Calculated properties

Compound  Space group  Functional  Result
Al₄SnS₇ (aluminum tin sulfide)  Pmn2₁  r²SCAN  splitting of the top two valence bands 0.00 eV
Zr6Ru7Al16  Fm-3m  r²SCAN  bulk modulus B 158 GPa
LiCa₂Si₃ (lithium calcium silicide)  Pnnm  r²SCAN  Ca 3d partial density of states at the Fermi level per eV per Ca atom 0.19; Si 3p partial density of states at the Fermi level per eV per Si atom 0.19
La₂Au₅Zn₅ intermetallic  Pmmm  r²SCAN  DOS at E_F 0.54 per eV per atom